{"compound": "amorphous Ga-Zn oxide (Ga:Zn = 1:1)", "system": "Zn atom (bonded to 4 O at 1.93 to 1.97 Å), defect-free, quenched sample 6", "method": "r²SCAN with semicore states", "remark": "such values missed their lab check; a learned potential made the glass", "⁶⁷Zn quadrupole coupling constant (C_Q) [MHz]": 26.4}
{"compound": "amorphous In-Ga oxide (In:Ga = 1:5)", "system": "Ga atom (bonded to 4 O; 3.56 Å from the defect) at an O vacancy holding one H (charge -1; as H on metal; the missing O was bonded to 1 In and 2 Ga; nearest metals Ga at 1.8 Å, In at 2.1 Å, Ga at 2.1 Å, Ga at 3.4 Å and Ga at 3.6 Å)", "method": "LAK on r²SCAN geometries", "remark": "such values missed their lab check; a learned potential made the glass; metals trap two of the electrons, and in HSE06 such forms are almost never as stable as charge +1", "C_Q (e²qQ/h) of ⁷¹Ga [MHz]": 18.6}